Simulation summary

| Crystal | Symmetry | Method | Result |
|---|---|---|---|
| hexagonal Sc2GeC | P63/mmc | r2SCAN | second-order elastic constant C11 214 GPa; second-order elastic constant C12 65.9 GPa; second-order elastic constant C13 44.9 GPa; second-order elastic constant C33 245 GPa; second-order elastic constant C44 73.7 GPa |
| orthorhombic Pd6Mg5Si | Cmmm | r2SCAN | second-order elastic constant C11 186 GPa; second-order elastic constant C12 47.6 GPa; second-order elastic constant C13 100 GPa; second-order elastic constant C22 176 GPa; second-order elastic constant C23 106 GPa; second-order elastic constant C33 122 GPa |
| K3GaS3 | P21/c | r²SCAN+rVV10 | second-order elastic constant C44 8.6 GPa; second-order elastic constant C55 12.3 GPa; second-order elastic constant C66 5.8 GPa; second-order elastic constant C15 4.6 GPa; second-order elastic constant C25 -3.7 GPa; second-order elastic constant C35 3.6 GPa |
| rhombohedral Co2CrTi3P6O24 | R3 | r²SCAN+U | second-order elastic constant C15 1.0 GPa |
| PdTeSe | P3m1 | r²SCAN+rVV10 | second-order elastic constant C11 131 GPa; second-order elastic constant C12 57.7 GPa; second-order elastic constant C13 45.1 GPa; second-order elastic constant C33 77.3 GPa; second-order elastic constant C44 18.0 GPa; second-order elastic constant C14 -7.9 GPa |
| tetragonal NiCoTi6 | I4/mmm | r2SCAN | second-order elastic constant C11 209 GPa; second-order elastic constant C12 103 GPa; second-order elastic constant C13 99.9 GPa; second-order elastic constant C33 143 GPa; second-order elastic constant C44 80.7 GPa; second-order elastic constant C66 74.9 GPa |
| TaNb6Rh | Amm2 | r2SCAN | second-order elastic constant C11 311 GPa; second-order elastic constant C12 140 GPa; second-order elastic constant C13 143 GPa; second-order elastic constant C22 284 GPa; second-order elastic constant C23 158 GPa; second-order elastic constant C33 288 GPa |
| Ba5Mg18Si13 | P-62m | r2SCAN | second-order elastic constant C11 109 GPa; second-order elastic constant C12 28.1 GPa; second-order elastic constant C13 23.3 GPa; second-order elastic constant C33 110 GPa; second-order elastic constant C44 39.1 GPa |
| monoclinic WRb2Br6 | C2/m | r²SCAN+U+rVV10 | second-order elastic constant C11 31.1 GPa; second-order elastic constant C12 12.8 GPa; second-order elastic constant C13 9.7 GPa; second-order elastic constant C22 31.8 GPa; second-order elastic constant C23 8.5 GPa; second-order elastic constant C33 34.4 GPa |
| Ca2YAg3 | P4/mmm | r2SCAN | second-order elastic constant C11 68.6 GPa; second-order elastic constant C12 37.7 GPa; second-order elastic constant C13 35.7 GPa; second-order elastic constant C33 72.2 GPa; second-order elastic constant C44 20.0 GPa; second-order elastic constant C66 24.5 GPa |
| orthorhombic CrVNb | Imma | r2SCAN | second-order elastic constant C11 324 GPa; second-order elastic constant C12 139 GPa; second-order elastic constant C13 143 GPa; second-order elastic constant C22 310 GPa; second-order elastic constant C23 154 GPa; second-order elastic constant C33 298 GPa |
| orthorhombic Al2CuCa2 | Immm | r2SCAN | second-order elastic constant C11 119 GPa; second-order elastic constant C12 28.3 GPa; second-order elastic constant C13 14.0 GPa; second-order elastic constant C22 91.2 GPa; second-order elastic constant C23 21.2 GPa; second-order elastic constant C33 105 GPa |
| hexagonal Al2Pt3Ba | P6/mmm | r2SCAN | second-order elastic constant C11 198 GPa; second-order elastic constant C12 73.6 GPa; second-order elastic constant C13 97.8 GPa; second-order elastic constant C33 229 GPa; second-order elastic constant C44 62.5 GPa |
| tetragonal Au2Mg2Sr | I4/mmm | r2SCAN | second-order elastic constant C11 72.0 GPa; second-order elastic constant C12 44.3 GPa; second-order elastic constant C13 47.0 GPa; second-order elastic constant C33 93.5 GPa; second-order elastic constant C44 22.0 GPa; second-order elastic constant C66 21.3 GPa |
| orthorhombic Zr2ScC2 | Immm | r2SCAN | second-order elastic constant C11 302 GPa; second-order elastic constant C12 61.9 GPa; second-order elastic constant C13 65.5 GPa; second-order elastic constant C22 374 GPa; second-order elastic constant C23 48.1 GPa; second-order elastic constant C33 260 GPa |
| ZnO | P63mc | r2SCAN | second-order elastic constant C11 210 GPa; second-order elastic constant C12 134 GPa; second-order elastic constant C13 107 GPa; second-order elastic constant C33 236 GPa; second-order elastic constant C44 35.9 GPa |